First-principles data

Formula & System & Method & Remark & Result \\
\hline
Cl on O's site in amorphous InGaZnO4 of low density (5.53 g/cm³) & at an O site originally bonded to Ga at 1.86 Å, Zn at 1.94 Å, In at 2.32 Å, In at 2.40 Å & HSE06 (relaxed in HSE06) & a learned potential made the glass; not checked against measurements; one site in one model; includes a lasting rearrangement of the glass; a lower form of another sort isn't counted & Fermi level, counted upwards from the conduction band minimum, at which the ion takes two electrons and parts into a neutral O vacancy and a distant ion (charge +1) 0.06 eV \\
amorphous In-Ga-Zn oxide (In:Ga:Zn = 1:3:2) & Ga atom (bonded to 4 O; 3.80 Å from the defect) at an O vacancy holding one H (charge +1; as H on metal; the missing O was bonded to 2 Ga and 1 Zn; nearest metals Ga at 1.8 Å, Zn at 2.0 Å, Ga at 2.8 Å, Zn at 3.3 Å and Ga at 3.5 Å) & r2SCAN & such values missed their lab check; a learned potential made the glass; includes a lasting rearrangement of the glass & nuclear quadrupole coupling constant C_Q of ⁷¹Ga -11.8 MHz; η$_{Q}$ 0.29 \\